- HfK₂O₃ [P6₃/mcm, #193]: Boltzmann equation in the hybrid HSE06 ratio of coherences' conductivity κ_C to total lattice thermal conductivity at 300 K (Boltzmann equation, HSE06) 6.45 %, ratio of κ_L along the most conductive direction to that along the least conductive at 300 K (Boltzmann transport, HSE06) 1.93, LTC in the most thermally resistive direction at 300 K from the phonon Boltzmann equation at the HSE06 level 3.27 W/(m K), mean relative phonon linewidth at 300 K (HSE06) 2.3 %, orientation-averaged phonon thermal conductivity at 300 K calculated with the HSE06 hybrid functional 5.29 W/(m K)